DFT results

formula, space group, case, functional, remark, result
additional magnesium atom in the amorphous Mo2C matrix, -, "initially placed in the largest voids and relaxed, averaged over sites", RPBE on r2SCAN geometries, not checked against measurements; a learned potential made the glass, solution energy referenced to bulk Mg 1.86 eV
Ni2Al3, P-3m1, "Ir on Ni's site, rich limits set by the pure elements or spontaneous vacancies, ignoring other compounds", optB86b-vdW on r2SCAN geometries, not checked against measurements, "solution energy of Ir under Ni-rich conditions, relative to bulk Ir -0.36 eV; solution energy of Ir under Al-rich conditions, relative to bulk Ir -1.91 eV"
AuAl2, No. 225, "point defect P_i, most stable, P-for-Au kick-out, P surrounded by 8 Al, host Au relaxed off lattice sites, reservoir P2(g)", RPBE on rescaled r2SCAN geometries, "not checked against measurements; the lowest interstitial has a host atom off its site, which may take a high barrier to reach; in the undisturbed crystal it would dissolve less, bind to vacancies more strongly and perhaps move faster", E_sol (no ZPE) 1.18 eV; ZPE-corrected solution energy (ZPE from r2SCAN) 1.20 eV
Ta4N3, No. 139, "point defect Cu_i, rock-salt (B1) derivative with ordered vacancies", PBEsol on r2SCAN geometries, not checked against measurements, solution energy of Cu relative to bulk Cu 3.19 eV
NbSi2, No. 180, point defect Ga_Nb, optB86b-vdW on r2SCAN geometries, not checked against measurements, "defect formation energy of dissolved Ga, chemical potentials fixed by bulk Ga and bulk Nb 4.08 eV"
additional tantalum atom in the amorphous Mo2C matrix, -, "initially placed in the largest voids and relaxed, averaged over sites", RPBE on r2SCAN geometries, not checked against measurements; a learned potential made the glass, solution energy referenced to bulk Ta 0.83 eV
TiTaN2, No. 141, "point defect Nb_Ti, alloy with an ordered atomic arrangement", PBEsol on r2SCAN geometries, not checked against measurements, "defect formation energy of dissolved Nb, chemical potentials fixed by bulk Nb and bulk Ti 1.95 eV"
Ta2N, No. 162, "point defect Ca_Ta, element-rich limits at μi = μi(pure element) or where a vacancy formation energy reaches zero, other compounds neglected", RPBE on r2SCAN geometries, not checked against measurements, "solution energy of Ca under Ta-rich conditions, relative to bulk Ca 1.55 eV; solution energy of Ca under N-rich conditions, relative to bulk Ca 0.38 eV"
Ni2Si, No. 62, "point defect Be_Ni, lowest-energy inequivalent site, rich limits bounded by the elemental phases or spontaneous vacancy formation, competing compounds not considered", RPBE on r2SCAN geometries, not checked against measurements, "solution energy of Be under Ni-rich conditions, relative to bulk Be 0.81 eV; solution energy of Be under Si-rich conditions, relative to bulk Be 0.04 eV"
WN, Pm-3m, "Cd on N's site, rich limits set by the pure elements or spontaneous vacancies, ignoring other compounds", PBEsol on r2SCAN geometries, not checked against measurements, "solution energy of Cd under W-rich conditions, relative to bulk Cd 4.44 eV; solution energy of Cd under N-rich conditions, relative to bulk Cd 5.54 eV"
an extra Ga atom in amorphous TiO2, -, "charge +3, Fermi level at mid-gap, mean over cells' lowest sites", r2SCAN, not checked against measurements; a learned potential made the glass, solution energy referenced to bulk Ga -3.74 eV; E_sol vs. isolated Ga atom -6.58 eV
Nb4N3, No. 139, "point defect Pt_Nb, most favorable crystallographically distinct site", r2SCAN, not checked against measurements, "defect formation energy of dissolved Pt, chemical potentials fixed by bulk Pt and bulk Nb 2.83 eV"